First-principles data

crystal & case & functional & remark & result \\
\hline
amorphous HfO$_{2}$ surface bearing 6.7 OH groups per nm² & reaction O-H* + SiMe2(nBu)(NMe2) → O-SiMe2(nBu)* + HNMe2 (SiMe2(nBu)(NMe2) = butyl(dimethylamino)dimethylsilane), 1.19 nm² cell & HSE06-D3(BJ)//r²SCAN+rVV10 & r2SCAN+rVV10 missed its lab check on barriers; one patch of a glass that a learned potential made & transition-state energy (relative to the separated reactants) -0.37 eV \\
AbA/BcB/CaC-stacked 3-layer WS$_{2}$ & sites lettered from the bottom, anions in capitals, in an applied vertical field D/ε0, positive upward, atoms held fixed & LDA & not checked against measurements & calculated band gap at 2 V/nm 0.962 eV \\
gas-phase W(C$_{6}$H$_{6}$)⁺ production via e⁻ + W(C$_{6}$H$_{6}$)$_{2}$ → W(C$_{6}$H$_{6}$)⁺ + C$_{6}$H$_{6}$ + 2e⁻ & - & ωB97M-V//ωB97X-D3(BJ) & not checked against measurements & thermochemical threshold energy at 0 K 9.91 eV \\
Si$_{0.5}$Ge$_{0.5}$(100)-(2×1):H surface (one H per dimer atom) & reaction Si-H* + AlMe3 → Si-AlMe2* + CH4 (ligand exchange on a hydrogen-ended surface), 1.22 nm² cell & transition-state theory on ωB97M-V//r²SCAN+rVV10 & not checked against measurements; one random arrangement of the alloy & log10 of the rate constant of crossing the barrier in s⁻¹ (from the adsorbed state, 300 °C) 1.4; log10 of the rate constant of crossing the barrier in s⁻¹ (from the adsorbed state, 400 °C) 3.0 \\